Computed values

With r²SCAN, we obtain for P migration by the interstitial mechanism in WSi2 (I4/mmm) (on the way P takes a site of Si and pushes that atom out) (remark: not checked against measurements; reaching this path from the most stable site may cost more) a migration barrier for diffusion along [001] (without zero-point energy) of 1.20 eV and a migration barrier for diffusion along [001] (with zero-point energy) of 1.18 eV.
Calculations on interstitial C diffusion in ruthenium dioxide (P42/mnm) with PBEsol on rescaled r²SCAN geometries (remark: not checked against measurements; run without spin, though r2SCAN would give the crystal moments; one hop wasn't confirmed by a DFT saddle, so a barrier may be higher) yield a migration barrier for diffusion along [001] (without zero-point energy) of 0.92 eV and a migration barrier for diffusion along [001] (with zero-point energy from r2SCAN) of 0.87 eV.